{"formula": "tetragonal AgAuAl₂S₄", "sg": "I4̄, #82", "xc": "TM", "E_form [eV per atom]": -0.64}
{"formula": "monoclinic Hf₂ZrTaTi₈", "sg": "C2/m, #12", "xc": "r2SCAN meta-GGA", "density [g/cm³]": 7.529, "average nearest-neighbour interatomic distance [angstrom]": 2.751, "lattice parameter a [angstrom]": 7.528, "b lattice parameter [angstrom]": 8.094, "lattice parameter c [angstrom]": 7.516, "β (conventional cell) [°]": 102.9}
{"formula": "orthorhombic Sc₅YN₆", "sg": "Pmmm, #47", "xc": "DFT (PBEsol)", "remark": "without LO-TO splitting", "ω_max(Γ) [cm⁻¹]": 628}
{"formula": "tetragonal Rb₄Li₄TeSe₃", "sg": "I4mm, #107", "xc": "PET-OMat-S (machine-learned potential)", "E_form [eV per atom]": -1.15}
{"formula": "trigonal CdS", "sg": "P3₁21, #152", "experiment": "CdS (phase not stated): band gap 2.42 eV (direct, bulk)", "xc": "B3LYP", "remark": "doubtful: the cell's symmetry or starting geometry may have kept it from a lower structure", "theoretical E_gap [eV]": 1.89}
{"formula": "hexagonal Y₃PdNiCuAl₃", "sg": "P6̄, #174", "xc": "MS2", "DOS within ~0.2 eV of EF [states/eV per atom]": 0.725}
{"formula": "rhombohedral SrSc₂HfO₆", "sg": "R3, #146", "xc": "DFT (PBEsol)", "average electron effective mass [mₑ]": 1.39}
{"formula": "tetragonal MgSnO₂", "sg": "I4mm, #107", "case": "biaxial ε∥ = +1%, (100) plane", "xc": "r2SCAN+D3(BJ)", "theoretical direct band gap [eV]": 2.605}